Calculated properties

crystal & case & functional & remark & areal number density of film Sc to electrode Mo contacts [per nm²] & d$_{min}$(Sc_film–Mo_electrode) [Å] & average Sc(film)–Mo(electrode) bond length [Å] \\
\hline
short-circuited metal-insulator-metal stack (metal: Mo(110), insulator: wurtzite Al$_{0.67}$Sc$_{0.33}$N(0001)) & 8 cation planes thick, ordered alloy with zigzag chains of the rarer cation, bcc Mo strained to fit the film, abrupt single-domain model, with Al in place of the metal of the electrode's first plane at its top interface, polarized toward the top interface, at the interface that the polarization points away from & r2SCAN+rVV10 & not checked against measurements; an electrode reconstructed & 15.7 & 2.75 & 3.28 \\